{"formula": "free-standing (100) slab of antipolar orthorhombic (Pbca) HfO₂ with 6 cation layers", "case": "clean (1×2) slab, indexed to a 10.0 Å × 5.2 Å × 5.0 Å cell", "xc": "r2SCAN+rVV10", "remark": "this method missed its lab check", "interlayer relaxation between cation layers 1 and 2 relative to the bulk (numbered from the surface, averaged over both faces) [%]": 1.1, "interlayer relaxation between cation layers 2 and 3 relative to the bulk (numbered from the surface, averaged over both faces) [%]": 0.7, "interlayer relaxation between cation layers 3 and 4 relative to the bulk (numbered from the surface, averaged over both faces) [%]": -0.1}